Calculated properties

Formula & Symmetry & Case & Functional & Remark & Result \\
\hline
CH$_3$OH* → CH$_3$* + OH* on Co/Si-terminated CoSi(100) & - & - & harmonic transition-state theory on rev-vdW-DF2 & this method missed its lab check on barriers & log10 of the rate constant of the forward reaction in s⁻¹ at 200 °C -0.2; log10 of the rate constant of the forward reaction in s⁻¹ at 300 °C 2.3; log10 of the rate constant of the forward reaction in s⁻¹ at 400 °C 4.0; log₁₀(k_−1/s⁻¹), reverse step, per site with θ = 1 for each reacting adsorbate, T = 300 °C -6.8; log10 γ at 300 °C, γ = reaction probability per gas-surface collision -7.2 \\
ordered Hf$_{0.5}$Zr$_{0.5}$O$_2$ & No. 7 & vacancy-carbon pair (V$_{O}$–C$_{O}$), polar orthorhombic phase, Hf and Zr in alternate (001) planes, charge -1, spin 1/2, on the O site with 1 Hf and 2 Zr at a mean 2.11 Å and the O site with 2 Hf and 2 Zr at a mean 2.19 Å, about C1 symmetry, nucleus: Hf with 6 O at 2.09 to 2.29 Å and 1 C at 2.15 Å, 6.14 Å from the atom with the most spin & r2SCAN on HSE06 geometries & this charge is never the stable one & ∫(ρ↑ − ρ↓) dV over the atom's Voronoi cell 0.020 electrons \\
an O vacancy in amorphous Ga-Zn oxide (Ga:Zn = 2:1) & - & 168-atom sample no. 4, Fermi level at the conduction band minimum, against ½O2 & DFT (r2SCAN) & a learned potential made the glass; not checked against measurements & formation energy at the most stable site in charge state +2 3.15 eV; formation energy at the most stable site in charge state 0 2.98 eV \\
bare Ir(111) slab & - & C atom (in CH3Ga; bonded to 3 H and Ga) of reacted GaMe3 (split into CH3Ga (on Ir) and 2 × CH3 (on Ir)), adsorbed at an areal density of 0.98/nm² & PBEsol ΔSCF on r2SCAN+rVV10 geometries & its lab check passed, but had no case like this; other products may be lower & C 1s core-level binding energy relative to E$_F$ (calibrated against one experimental peak) 283.63 eV \\
bare Cu(111) slab & - & surface Cu atom (bonded to 2 H and 9 Cu; 0.1 Å above the adsorbate-free surface's top heavy atom; one of 2 alike) beside reacted H2 (split into 2 × H (on Cu)), adsorbed at an areal density of 1.14/nm² & r2SCAN+rVV10 & other products may be lower & distance from Cu to its nearest bonded H neighbour 1.80 Å; maximum bond distance r$_{max}$(Cu–H) 1.83 Å; shortest Cu–Cu bond 2.45 Å; maximum bond distance r$_{max}$(Cu–Cu) 2.60 Å \\
CH$_3$NH* → CH$_3$N* + H* on the Si-terminated CoSi$_2$(111) surface & - & - & harmonic transition-state theory on optB88-vdW//rev-vdW-DF2 & the same calculation in rev-vdW-DF2 missed its lab check on barriers & log10 of the rate constant of the forward reaction in s⁻¹ at 200 °C -0.5; log10 of the rate constant of the forward reaction in s⁻¹ at 300 °C 2.0; log10 of the rate constant of the forward reaction in s⁻¹ at 400 °C 3.7; log₁₀(k_−1/s⁻¹), reverse step, per site with θ = 1 for each reacting adsorbate, T = 300 °C 6.3 \\
one Mo atom on free-standing monolayer 1H-MoS2 with two S vacancies, one in each face and as close as they can be, at 2% biaxial tension & - & - & HSE06+rVV10 on r2SCAN+rVV10 geometries & the same calculation in r2SCAN+rVV10 missed its lab check & binding energy at the most stable site, relative to the free atom (positive = bound) 4.30 eV; transition-state energy for penetration relative to the free atom -2.50 eV; energy at the most stable site relative to an adatom on the pristine sheet -2.82 eV; energy change from an adatom on the pristine sheet to the transition state for crossing the sheet -1.02 eV \\
amorphous InGaZnO$_4$ & - & O atom (bonded to 2 In and 1 Zn; 2.50 Å from the defect) at interstitial H (charge +1; as a hydroxyl; nearest metals Zn at 2.5 Å, Ga at 2.5 Å, In at 2.6 Å, In at 3.4 Å and In at 3.4 Å) & DFT (r2SCAN) & such values missed their lab check; a learned potential made the glass & ¹⁷O NMR quadrupolar coupling parameter C_Q 3.74 MHz; electric-field-gradient (EFG) asymmetry η 0.80 \\
ZrNiP$_2$ & No. 129 & r2SCAN-relaxed structure & DFT (r2SCAN) & - & G/A (ballistic) across (001) 0.201 ×10¹⁵ S/m²; G/A (ballistic) across (100) 0.453 ×10¹⁵ S/m²; G/A (ballistic) across (110) 0.424 ×10¹⁵ S/m²; G/A (ballistic) across (101) 0.427 ×10¹⁵ S/m²; G/A (ballistic) across (111) 0.412 ×10¹⁵ S/m² \\
pristine rutile TiO$_2$(110) & - & ligand transfer O* + NbF5 → O-NbF4* + F*, which hands F to a top Ti atom (originally bonded to 5 O), surface unit cell of 1.15 nm² & r2SCAN+rVV10 & sensitive to the slab's thickness & F-Ti separation at the saddle point (bond formed in the reaction) 1.82 Å; Nb-O separation at the saddle point (bond formed in the reaction) 2.03 Å; interatomic Nb-F distance in the activated complex (bond cleaved by the reaction) 2.59 Å; ω$_{imag}$ at the TS, lower bound on its absolute value 76 cm-1 \\
H adatom on Mo(110) precovered with 7.1 F atoms per nm² & - & 1.12 nm² surface supercell & rev-vdW-DF2 & - & shortest H-Mo distance (adsorbate H, surface Mo) 1.84 Å \\
tetragonal SrTiO$_3$ & - & copper-for-titanium substitution, charge -1, spin 1, about C1 symmetry, nucleus: Ti with 6 O at 1.91 to 2.01 Å, 3.9 Å from the atom with the most spin, mean of 3 alike & hybrid DFT (HSE06) & hardly checked against measurements for such a metal; some of the distortion may be the host's own & principal value of A(⁴⁷Ti) with the smallest magnitude -3.41 MHz; principal titanium-47 hyperfine parameter of intermediate magnitude -3.45 MHz; principal value of A(⁴⁷Ti) with the largest magnitude -6.14 MHz; core correction A$_{1c}$ to the isotropic ⁴⁷Ti HFCC 0.30 MHz \\
α-cristobalite SiO2(101) with 4.9 single silanols per nm² & - & band of the O-H stretch of weakly hydrogen-bonded OH bonded to Si (the lower in wavenumber of 2 such; one mode per cell) at the reacting site before the step O-MoCl4* + H2O → O-MoCl3(OH)* + HCl (earlier: MoCl5 binds at O-H and loses Cl as HCl), 1.6 nm² cell & r2SCAN+rVV10 & such values missed their lab check in r2SCAN+rVV10 & band position (harmonic approximation) 3636 cm-1; harmonic frequency of the deuterated isotopologue (D replacing H) 2650 cm-1 \\
Co(0001) (clean surface) & - & reaction Hf(NMe2)4 → C8H23HfN4* + H* (by C-H scission; Hf(NMe2)4 = tetrakis(dimethylamido)hafnium) at a full inhibitor layer of acetylacetone (enol) (bound by Hacac → C5H7O2* + ½ H2; 2.7 per nm²), less one molecule per cell,, in-plane cell area 1.47 nm², pressure of the gas 10 Pa & transition-state theory on rev-vdW-DF2//r2SCAN+rVV10 & not checked against measurements; with estimated vibrations & Arrhenius activation energy at 250 °C, relative to the adsorbed state 0.14 eV; log10 of the rate constant from the adsorbed state in s⁻¹ at 250 °C 11.7; base-10 logarithm of the reverse rate coefficient in s⁻¹ at 250 °C 7.3; log10 of the fraction of impinging molecules that react at 250 °C -8.0 \\
gas-phase reaction InCpMe2 → InCpMe + Me & - & - & ωB97M-V//PBE0-D3(BJ) in PySCF & not checked against measurements & DH_298 (bond dissociation enthalpy) 252.5 kJ mol⁻¹ \\
the gas-phase dissociative electron attachment e⁻ + AsF → As + F⁻ & - & - & CCSD(T)//ωB97X-D3(BJ) & not checked against measurements & 0 K thermochemical limit for the reaction 0.76 eV \\
CH3N adsorbed on Si-terminated C49-TiSi2(021) (axes a < c < b) & - & - & r2SCAN+rVV10//rev-vdW-DF2 & the same calculation in rev-vdW-DF2 missed its lab check & E$_f$ [CH$_4$(g)/NH$_3$(g)/H$_2$(g) reference] 0.15 eV \\
LuAlB4 & Cmmm & r2SCAN structure, axes c < a < b & r2SCAN+SOC & - & G/A (ballistic) across (111) 0.440 ×10¹⁵ S/m² \\
aqueous-phase complexation of [BiF$_4$(H$_2$O)]⁻ with F⁻ yielding [BiF$_5$]²⁻ and H$_2$O & - & - & ωB97M-V/SMD//B3LYP-D4 with no outer waters & this method missed its lab check; the method's mean absolute error on like measurements is 8.1 log units & log stability constant (log₁₀ K) at 25 °C 8.6; standard reaction free energy ΔG° at 25 °C -49.0 kJ mol⁻¹ \\
CH2CH adsorbed on Rh(111) precovered with 6.0 CH3C per nm² & - & 1.01 nm² cell & rev-vdW-DF2 & - & q$_{ads}$ (Bader) -0.27 e; ΔΦ (after minus before adsorption) -0.07 eV; upper end of the adsorbate's harmonic vibrational spectrum 2977 cm-1 \\
the aqueous conversion of [VOCl2(OH)(H2O)]⁻ (distorted trigonal bipyramidal, doublet) to [VOCl2(OH)]⁻ (tetrahedral, doublet) & - & balanced by liquid water & LC-ωPBE-D3(BJ)/SMD//B3LYP-D4 with no outer waters & not checked against measurements & standard free energy change ΔG° at 25 °C 14.4 kJ mol⁻¹ \\
Si4O5N2 on Si(001) & - & Si dangling bond (backed by three Si, a model of the Pb1 centre) with added SH near the interface, 1.1 Å into the Si from interface 2 & HISS & one site in one model; shallow levels aren't counted; a lower structure may be missing & stable defect charge state q from VBM to CBM of Si 0.00 e \\
a free-standing (011) film of 10 cation layers cut from polar orthorhombic (Pca21) HfO2 & - & polar axis c, bare & r2SCAN+rVV10 & this method missed its lab check; it may have no barrier to the lower form; only metastable & interlayer relaxation between cation layers 7 and 8 relative to the bulk (numbered from the positive polar surface) -5.2 %; interlayer relaxation between cation layers 8 and 9 relative to the bulk (numbered from the positive polar surface) 10.8 %; interlayer relaxation between cation layers 9 and 10 relative to the bulk (numbered from the positive polar surface) -16.6 % \\
reaction Rh(acac)(CO)2* → Rh(CO)2* + acac* on Al/Rh-terminated RhAl(110) & - & acac: acetylacetonate & RPBE//rev-vdW-DF2 & the barrier may be too low, as DFT didn't follow the whole path & activation energy (E$_a$) relative to the adsorbed reactant state 0.15 eV; transition-state energy referenced to the vapour-phase reactant -0.21 eV \\
wurtzite Al$_{0.83}$Sc$_{0.17}$N with 2.08% La on the cation sublattice & - & 0 GPa, Al$_{39}$Sc$_8$LaN$_{48}$ quasirandom supercell, single configuration & DFT (PBEsol) & - & static dielectric constant perpendicular to c at fixed strain 9.62; c-axis static dielectric constant, strain-clamped 12.10 \\
Si$_{0.5}$Ge$_{0.5}$(100)(2×1) surface with one hydrogen atom bonded to each end of every dimer & - & Xe atom (no bond to the surface) of reacted XeF2 (split into Xe (with no bond to the surface), F (on Si) and F (on Ge)), adsorbed at an areal density of 0.82/nm² & r2SCAN on r2SCAN+rVV10 geometries & one random arrangement of the alloy; other products may be lower & ground-state q$_{Bader}$(Xe) 0.01 e; atoms-in-molecules (AIM) charge on Xe with the core vacancy present and its charge counted 0.96 e; adsorbate Bader electron gain in the core-hole state (overstates charge transfer) 0.07 \\
reaction SeH(NCO)⁺(g) → Se(NCO)⁺(g) + H(g) & - & - & ωB97M-V//ωB97X-D3(BJ) & not checked against measurements & dissociation energy at 0 K 2.88 eV \\
initially bare bixbyite In2O3(111), after replacing 10.1 O per nm² by S & - & reaction O(surface) + 1/2 S2(g) → S(surface) + 1/2 O2(g), surface unit cell of 1.78 nm² & r2SCAN+rVV10 & not checked against measurements; a rebuilt layer, which a real surface needn't reach & ΔE$_r$ averaged over coverage from 0 to this value 1.08 eV \\
gaseous LiF⁻ & - & doublet, anion of: lithium fluoride & ωB97X-D3(BJ) & - & internuclear separation R(Li–F) 1.632 Å \\
gas-phase reaction GeCl3(OEt) → GeHCl3 + MeCHO & - & - & CCSD(T)//PBE0-D3(BJ) & not checked against measurements & 298 K reaction enthalpy 102.9 kJ mol⁻¹ \\
a-InGaO (In:Ga = 1:2) & - & O atom (of a hydroxyl; neighbours In at 2.14 Å (which has 6 O), In at 2.24 Å (6 O), In at 2.31 Å (5 O); H at 0.971 Å; 0.97 Å from the defect) at interstitial H (charge -1; as a hydroxyl; nearest metals In at 2.4 Å, In at 2.7 Å, In at 2.7 Å, In at 2.8 Å and In at 3.0 Å) & DFT (r2SCAN) & such values missed their lab check; a learned potential made the glass; it may ionize in a larger cell; metals trap two of the electrons, and in HSE06 such forms are almost never as stable as charge +1; includes a lasting rearrangement of the glass & ¹⁷O NMR quadrupolar coupling parameter C_Q -5.77 MHz; electric-field-gradient (EFG) asymmetry η 0.80 \\
AlN(10-10), with one NH2 on each top Al and one H on each top N & - & etch step *NH + HBr(g) → Br (held as an anion, near the surface but with no covalent bond to it) + *NH-H (HBr splitting its H-Br bond), surface unit cell of 0.93 nm² & HSE06-D3(BJ)//r2SCAN+rVV10 & not checked against measurements; other bonds change too & product energy with respect to the separated reactants -1.78 eV \\